According to r2SCAN ΔSCF, a complex of oxygen substituting for nitrogen and magnesium substituting for boron in h-BN in P6_3/mmc, hexagonal (at the measured lattice, charge 0, atom: Mg with 3 N at 1.88 to 2.18 Å and 1 O at 1.92 Å, part of the defect) (remark: such values missed their lab check, which had only other elements; the frozen core may make Mg's shifts 10 to 20% too large) has a Mg 2p core-level shift with respect to Mg_B in the -1 charge state of 1.97 eV, an initial-state contribution to the Mg 2p core-level shift relative to substitutional Mg on the B site in charge state -1 of 1.85 eV and a final-state component of the Mg 2p CLS (vs. Mg_B with q = -1) of 0.12 eV.
According to r2SCAN ΔSCF, a complex of a vacant arsenic site and magnesium substituting for gallium in GaAs (charge 0, atom: Mg with 3 As at 2.60 to 2.64 Å and 1 Ga at 3.15 Å, part of the defect) (remark: such values missed their lab check, which had only other elements; one k-point can split like atoms by about 0.3 eV; the frozen core may make Mg's shifts 10 to 20% too large) has a Mg 2p core-level shift with respect to Mg_Ga in the -1 charge state of 1.06 eV, an initial-state contribution to the Mg 2p core-level shift relative to substitutional Mg on the Ga site in charge state -1 of 1.25 eV and a final-state component of the Mg 2p CLS (vs. Mg_Ga with q = -1) of -0.19 eV.
According to PBEsol ΔSCF on r2SCAN geometries, a complex of magnesium substituting for gallium and indium substituting for gallium in beta-Ga2O3 (charge -1, on the Ga site with 6 O at 1.94 to 2.07 Å, atom: Mg with 6 O at 1.98 to 2.15 Å, part of the defect) (remark: such values missed their lab check, which had only other elements; the frozen core may make Mg's shifts 10 to 20% too large) has a Mg 2p core-level shift with respect to Mg_Ga in the -1 charge state of 0.01 eV.
At the HSE06 ΔSCF on r2SCAN geometries level, a complex of an interstitial oxygen atom and magnesium substituting for silicon in 4H-SiC in P6_3mc, hexagonal (4H polytype, charge 0, on the C site with 4 Si at 1.88 to 1.90 Å and the Si site with 4 C at 1.88 to 1.89 Å, atom: Mg with 1 O at 1.97 Å and 4 C at 2.03 to 2.41 Å, part of the defect) (remark: such values missed their lab check, which had only other elements; the frozen core may make Mg's shifts 10 to 20% too large) shows a Mg 2p core-level shift with respect to Mg_Si in the -2 charge state of 1.68 eV.
At the HSE06 ΔSCF on r2SCAN geometries level, Al on Mg's site next to N on O's site in MgO in Fm-3m (charge 0, atom: Mg with 1 N at 2.07 Å and 5 O at 2.11 to 2.14 Å, 2.1 Å from the defect) (remark: such values missed their lab check, which had only other elements; the frozen core may make Mg's shifts 10 to 20% too large) shows a ΔE_B(Mg 2p) relative to the perfect crystal of -0.53 eV.
According to PBEsol ΔSCF on r2SCAN geometries, a complex of yttrium substituting for zirconium and magnesium substituting for hafnium in ZrHfO4 in Pc, monoclinic (polar orthorhombic phase, Hf and Zr in alternate (001) planes, charge -1, atom: Mg with 6 O at 1.99 to 2.22 Å, part of the defect) (remark: such values missed their lab check, which had only other elements; the frozen core may make Mg's shifts 10 to 20% too large) has a Mg 2p core-level shift with respect to Mg_Hf in the -2 charge state of 0.14 eV.
At the PBEsol ΔSCF on r2SCAN geometries level, a complex of oxygen substituting for phosphorus and magnesium substituting for gallium in GaP (charge -2, atom: Mg with 1 O at 1.98 Å, 3 P at 2.58 to 2.63 Å and 1 Ga at 2.88 Å, part of the defect) (remark: such values missed their lab check, which had only other elements; one k-point can split like atoms by about 0.3 eV; the frozen core may make Mg's shifts 10 to 20% too large) shows a Mg 2p core-level shift with respect to Mg_Ga in the -1 charge state of 0.23 eV.
According to HSE06 ΔSCF on r2SCAN geometries, a complex of sulfur substituting for oxygen and magnesium substituting for hafnium in m-HfO2 (charge 0, on the O site with 3 Hf at 2.04 to 2.14 Å, atom: Mg with 6 O at 1.96 to 2.39 Å and 1 S at 2.66 Å, part of the defect) (remark: such values missed their lab check, which had only other elements; the frozen core may make Mg's shifts 10 to 20% too large) has a Mg 2p core-level shift with respect to Mg_Hf in the -2 charge state of 0.81 eV.